First-principles data

According to r2SCAN meta-GGA, the neutral Al vacancy (next to 12 Al) in CoCuAl4 (space group #156) (24-site supercell) (remark: doubtful) has a net spin moment of the cell of 3.842 μB. At the WC level, Si-site Pd in chalcopyrite MgSiAs2 (space group #122) (site fraction 1/16) (remark: doubtful: the moment doesn't fit the electron count, so bands are partly filled on this k-mesh) shows a net spin moment of the cell of 1.592 μB and a largest spin moment on one atom of 0.385 μB. According to TASK, S-site As (5-fold site) in SrSnS3 (space group #63) (site fraction 1/18) has a net spin moment of the cell of 1 μB and a largest spin moment on one atom of 0.434 μB. According to HSE03, Ga-site Ge (site 2 of 2) in Ga3Al2B3P8 (space group #16) (site fraction 1/6) (remark: doubtful) has a net spin moment of the cell of 0.000 μB and a largest spin moment on one atom of 0.000 μB. According to r2SCAN meta-GGA, Sn2Ge2AsO7 (space group #8) (pair in the far arrangement) has a net spin moment of the cell of 2 μB, a largest spin moment on one atom of 0.478 μB and an interaction energy of the pair (negative for attraction) of -1.706 eV. At the DD-RSH-CAM level, Te-site Nb in Fr4TeO5 (space group #79) (site fraction 1/4) shows a net spin moment of the cell of 1 μB. At the rVV10 level, the neutral Se vacancy (next to 2 Al and 1 P) in AlPSe3 (space group #12) (30-site supercell) (remark: doubtful: the moment doesn't fit the electron count, so bands are partly filled on this k-mesh) shows a net spin moment of the cell of 1 μB and a largest spin moment on one atom of 0.349 μB. At the GGA-PBEsol level, a neutral Cd vacancy (site 1 of 3) in MgCd3Te4 (space group Pm) (32-atom cell) (remark: doubtful: the moment doesn't fit the electron count, so bands are partly filled on this k-mesh) shows a net spin moment of the cell of 1.053 μB and a largest spin moment on one atom of 0.131 μB. At the HSE06 hybrid DFT level, the neutral Al vacancy (site 1 of 2) in ordered Ga0.25Al0.75N (space group #115) (32-site supercell) (remark: doubtful) shows a net spin moment of the cell of 0.500 μB and a largest spin moment on one atom of 0.084 μB. According to r2SCAN meta-GGA, S-site As in Tl2HSI (space group #99) (site fraction 1/6) has a net spin moment of the cell of 1.002 μB and a largest spin moment on one atom of 0.296 μB. According to GGA-PBEsol, Zn-site Ga (site 1 of 3) in ordered Mg0.25Zn0.75S (space group #8) (site fraction 1/12) (remark: doubtful: the moment doesn't fit the electron count, so bands are partly filled on this k-mesh) has a net spin moment of the cell of 0.627 μB and a largest spin moment on one atom of 0.149 μB. At the vdW-DF2 level, S-site Cl in Ag3VSSe3 (space group #160) (site fraction 1/4) shows a net spin moment of the cell of 0.999 μB and a largest spin moment on one atom of 1.070 μB.